- intermetallic AlSc2In (space group No. 47): HSE12s transverse speed of sound in a polycrystal 3.443 km/s, elastic Debye temperature 411.0 K